Simulation summary

Task: estimate the r2SCAN meta-GGA result for Ni$_{4}$PtSc (space group F$\bar{4}$3m).
Answer: principal component of the electric field gradient at the scandium site 0.00 ×10²¹ V/m², principal component of the electric field gradient at the nickel site 1.39 ×10²¹ V/m², nickel electric field gradient (EFG) asymmetry parameter 0.00, Ni quadrupolar coupling magnitude 5.44 MHz, highest-frequency Ni NQR line 2.72 MHz and principal component of the electric field gradient at the platinum site 0.00 ×10²¹ V/m²